The etch step (*O)3SiF + H2O(g) → (*O)2SiF(OH) + *OH (H2O breaking the Si-O back bond; biaxially strained by -2%) on α-cristobalite SiO2(101) with 4.9 single silanols per nm² (1.57 nm² cell) was studied in r²SCAN+rVV10, where its slab valence band maximum (VBM) including surface states, relative to vacuum, before reaction equals -8.26 eV, its slab conduction band minimum (CBM) including surface states, relative to vacuum, before reaction equals -1.50 eV and its outward dipole moment of the cell at the TS relative to the unreacted surface equals 0.20 e Å. Within r²SCAN+rVV10, the etch step (*Si)3SiCl + H2O(g) → (*Si)3Si(OH) + HCl(g) (H2O replacing Cl) on Si(111), with one Cl on each top Si atom (1.15 nm² cell) (remark: its k-points omit Γ, so the gap may be too wide) is found to have a slab valence band maximum (VBM) including surface states, relative to vacuum, before reaction of -6.03 eV, a slab conduction band minimum (CBM) including surface states, relative to vacuum, before reaction of -4.71 eV, a slab HOMO energy vs. vacuum after reaction, with any gas-phase product removed of -5.92 eV and an E_LUMO of the reacted slab (E_vac = 0, any gas product removed) of -4.60 eV. Within r²SCAN+rVV10, the etch step (*Ge)2(*GeH)Ge• + SF4(g) → (*Ge)2(*GeH)GeF + SF3(g) (the dangling bond taking F from SF4) on H/Ge(100)-(2×1) with H-Ge-Ge-H dimers (1.28 nm² cell) (remark: a structure isn't fully relaxed; its k-points omit Γ, so the gap may be too wide) is found to have a slab HOMO energy vs. vacuum after reaction, with any gas-phase product removed of -5.22 eV and an E_LUMO of the reacted slab (E_vac = 0, any gas product removed) of -3.82 eV. Within r²SCAN+rVV10, the etch step *Al + *OH + HBr(g) → *Al-Br + H2O(g) (HBr turning OH into H2O) on hydroxylated α-Al2O3(0001), with 5.1 terminal OH and 5.1 bridging OH per nm² (1.37 nm² cell) is found to have a slab valence band maximum (VBM) including surface states, relative to vacuum, before reaction of -7.48 eV and a slab conduction band minimum (CBM) including surface states, relative to vacuum, before reaction of -1.76 eV.